formula; space group; theory; single-crystal elastic constant C44 [GPa]; ν_VRH; longitudinal acoustic velocity (polycrystalline average) [km/s]; vt (polycrystal) [km/s]; θD^el [K]
rhombohedral Mo₂Ru₅; R-3m; PET-OMat-S (machine-learned potential); 113.7; 0.298; 6.227; 3.340; 456.5